Compound & Space group & Method & Result \\
\hline
Ba2HfZrAu4Ga4 & Imm2 & DFT-r2SCAN & mean nearest-neighbour (NN) distance of zirconium for a coordination number of 12 2.974 angstrom \\
Mg3HfZr5 & Cm & DFT-PBEsol & mean nearest-neighbour (NN) distance of zirconium for a coordination number of 12 3.159 angstrom; mean nearest-neighbour (NN) distance of hafnium for a coordination number of 12 3.155 angstrom \\